Simulation summary

r²SCAN predicts that ordered Ti0.5Hf0.5C (#123) has a wavenumber of the lowest-lying optical phonon at the Brillouin zone centre (negative if imaginary) of 220.1 cm^-1, a basal-plane ρe-ph at 300 K of 18.96 micro-ohm cm, an e-ph resistivity at 300 K (I ∥ c) of 17.50 micro-ohm cm, a dimensionless electron–phonon coupling λel-ph of 0.243 and a 300 K electron mean free path of 16.45 nm.

r2SCAN+D3(BJ) predicts that ScC2 (#191) has a mean atomic volume of 8.2 Å³/atom.